Calculated properties

| formula | space group | system | theory | remark | result |
|---|---|---|---|---|---|
| hydroxylated α-Al2O3(0001) (15.3 bridging OH/nm²) | - | Si atom (in SiH2; bonded to 2 H, and to 2 O of the surface) of the adsorbed product of the step O-H* + O-SiH3* → (O)2SiH2* + H2 (earlier: SiH3(NiPr2) binds at O-H and loses NiPr2 as HNiPr2), coverage 0.73 per nm² | r2SCAN ΔSCF on r2SCAN+rVV10 geometries | its lab check passed, but had no case like this; the product may have lower forms | Si 2p3/2 binding energy (referenced to the vacuum level of the adsorbate-free surface, calibrated to one measured line) 105.51 eV |
| RhF6 + TiCl4 → RhClF5 + TiCl3F TS (ligand exchange, gas phase) | - | quartet path | ωB97X-D3(BJ) | - | interatomic distance R(Ti-F) of the incipient bond 1.76 angstrom; Mayer bond order of the developing titanium–fluorine bond 0.96 |
| hydrolytic cleavage of the germanium–silicon bond of the SiGe model compound GeH2(SiH3)-SiH3 by H2O in an aqueous medium | - | 1 further explicit water, in pure water, direct path with no adduct | DLPNO-CCSD(T)/CBS//B3LYP-D4 plus ωB97M-V/SMD solvation | this method missed its lab check; the change with temperature is unreliable; ωB97M-V's barriers for Ge and SiGe are far above those from measured etch rates | log10 of the Eyring rate constant per bond (s⁻¹) in pure water at 80 °C -21.3; log10 of the Eyring rate constant per bond (s⁻¹) in pure water at 160 °C -16.1 |
| Al0.25Ga0.75N capped with Si3N4 on its polar surfaces | - | Si atom (bonded to 3 N at 1.71 to 1.77 Å and 1 Se at 2.29 Å; bonded to the added Se; 2.1 Å into the amorphous Si3N4 from the interface at the metal face (0001) of Al0.25Ga0.75N) at an N dangling bond (backed by two Si and one Al) with Se in place of the N (charge +1; spin moment 1 μB; 1.4 Å into the amorphous Si3N4 from the interface at the metal face (0001) of Al0.25Ga0.75N) in a stack | r2SCAN ΔSCF on HSE06 geometries | atoms' shifts narrowly missed their lab check; one small model of the interface; the mean of any spin-split line; its carriers may lie in a trap of the stack's own; the frozen core made Si's shifts 12% too large in test molecules | Si 2p CLS vs. the same atom with the defect absent -0.03 eV |
| hydroxyl-covered hexagonal La2O3(0001) bearing 10.0 OH groups per square nanometer | - | surface O atom (bonded to H and 3 La, and to Mo of the adsorbate; donating an H bond to Cl; 0.1 Å below the adsorbate-free surface's top heavy atom) beside intact adsorbed MoO2Cl2, coverage 0.83 per nm² | PBEsol ΔSCF on r2SCAN+rVV10 geometries | its lab check passed, but had no case like this; one of several forms of this termination; the surface is metastable, as it has a lower form; partly dissociated, with a bond stretched by over 18%; the substrate's O line converged slowly; a bond of the surface opens; a little less sure, as it converged slowly | ΔE_B(O 1s) relative to the substrate line 2.20 eV |
| Mg/Ta co-substituted AlN in the layered hexagonal phase, kept flat, with cation-site fractions of 25% and 12.5%, respectively | - | clamped to the wurtzite phase's (0001) plane at -3% biaxial strain, one quasi-random Al30Mg12Ta6N48 cell | HSE06 on r2SCAN+rVV10 geometries | not checked against measurements | valence-band maximum (VBM) position vs. that of the WZ film, with energies lined up at the anions 0.27 eV; conduction-band minimum (CBM) position vs. that of the WZ film, with energies lined up at the anions -0.59 eV |
| orthorhombic HfAu3 | Pmmn | with the a axis shorter than b | PBEsol + Boltzmann transport | the same calculation in r2SCAN missed its lab check | λ_a at 295 K, electron mean free path from (ρλ)_a/ρ_ph,a 8.26 nm; EMFP at 295 K, ∥ b (ρλ product / phonon-limited resistivity) 7.05 nm; phonon-limited electron mean free path at 295 K along the c axis, calculated as ρλ divided by the phonon-limited resistivity 6.99 nm; current-weighted electron MFP along a at 295 K 8.80 nm; current-weighted electron mean free path along the b axis at 295 K 7.86 nm; current-weighted electron mean free path along the c axis at 295 K 7.48 nm |
| cubic MgO | Fm-3m | interstitial carbon atom (C_i), charge +4, no free-carrier scattering, 1e20 defects/cm³ | r2SCAN + T-matrix and Boltzmann transport | this method missed its lab check on dopants that give free carriers; the defect's scattering is probably a little low | average inverse relaxation time for phonon-defect scattering at 2 THz (force-constant change ΔK only) 11 ns⁻¹; average inverse relaxation time for phonon-defect scattering at 3 THz (force-constant change ΔK only) 47 ns⁻¹; average inverse relaxation time for phonon-defect scattering at 4 THz (force-constant change ΔK only) 140 ns⁻¹; average inverse relaxation time for phonon-defect scattering at 6 THz (force-constant change ΔK only) 250 ns⁻¹; average inverse relaxation time for phonon-defect scattering at 8 THz (force-constant change ΔK only) 310 ns⁻¹; average inverse relaxation time for phonon-defect scattering at 12 THz (force-constant change ΔK only) 360 ns⁻¹ |
| amorphous SiO2 with 4.1 OH per nm² | - | band of the Si-O stretch of OH bonded to Si (mixed with the motion of the slab's own bonds; Si-O stretch of O bonded to Mo and Si; the higher in wavenumber of 2 such; 4 modes per cell) at the reacting site after the step O-H* + O-MoOCl3* → (O)2MoOCl2* + HCl (earlier: MoOCl4 binds at O-H and loses Cl as HCl), 1.5 nm² cell | r2SCAN+rVV10 | such values missed their lab check in r2SCAN+rVV10; one small patch, and a learned potential made the glass; the product may have lower forms | ω_harm (intensity-weighted mean) 1001 cm^-1; vibrational wavenumber in the harmonic approximation with hydrogen exchanged for deuterium 993 cm^-1 |
| gaseous GeCl3(OCH2CF3) | - | name: trichloro(2,2,2-trifluoroethoxy)germane | binary-encounter-Bethe (BEB) theory on G0W0 levels//ωB97X-D3(BJ) | this method missed its lab check | peak electron-impact total ionization cross section (TICS) 20.7 Å² |
| Sr single atom on a free-standing 1H-MoSe2 monolayer with a single O-for-Se substitution in the top Se layer | - | at the transition state for passing through | r2SCAN+rVV10 | - | shortest Sr–Se distance d_min 2.68 angstrom; energy required to deform the sheet 6.35 eV |
| SrF2(111) | - | reaction Sr* + F* + iPrOH(g) → Sr(OiPr)* + HF(g) at a top Sr atom (originally bonded to 7 F), 1.29 nm² cell | RPBE//r2SCAN+rVV10 | not checked against measurements | reaction energy of the ligand uptake step 1.11 eV |
| O-site vacancy in 1:5 Ga:Zn amorphous oxide (cation atomic ratio) | - | 150-atom sample no. 6 | DFT (r2SCAN) | a learned potential made the glass; not checked against measurements; the RPA puts such levels lower in energy | E_C − ε(+2/0) with each charge state at its lowest-energy site -0.44 eV |
| aqueous HF + Si(OH)3(Si(GeH3)2(SiH3)) reaction that gives SiF(OH)3 + SiH(GeH3)2(SiH3) | - | undissociated molecules at 1 mol/L in pure water, no explicit solvent | DLPNO-CCSD(T)/CBS//B3LYP-D4 plus ωB97M-V/SMD solvation | checked against only a few measurements; the continuum hydrates HF too weakly | ΔG_rxn at 25 °C -147.4 kJ/mol |
| *SiF3I → *SiF3 + *I on Mo5Si3(110) (Si-terminated) | - | - | optB88-vdW//rev-vdW-DF2 | the same calculation in rev-vdW-DF2 missed its lab check | energy barrier for the surface reaction from the adsorbed initial state 0.15 eV; E_TS − E(gas-phase reactant) -0.26 eV |
| addition CrO2Cl2(g) + BCl3(g) → CrO(BCl2O)Cl3(g) | - | - | PBE0-D3(BJ)//ωB97X-D3(BJ) | not checked against measurements; part of the path wasn't followed, so the barrier may be higher | 298 K enthalpy of the transition structure for elementary step 2 of 2 on the singlet PES relative to infinitely separated reactants 46.4 kJ/mol |